| Formula | Case | Method | Remark | Harmonic wavenumber [cm-1] | Harmonic wavenumber with D in place of H [cm-1] |
|---|---|---|---|---|---|
| a-SiO₂ terminated by OH at an areal density of 4.1 nm⁻² | band of the Si-O stretch of OH bonded to Si (mixed with the motion of the slab's own bonds; the lower in wavenumber of 2 such; one mode per cell) at the reacting site after the step O-H* + O-HfI3* → (O)2HfI2* + HI (earlier: HfI4 binds at O-H and loses I as HI), lateral cell size 1.5 nm² | r2SCAN+rVV10 | such values missed their lab check in r2SCAN+rVV10; one small patch, and a learned potential made the glass; the product may have lower forms | 952 | 929 |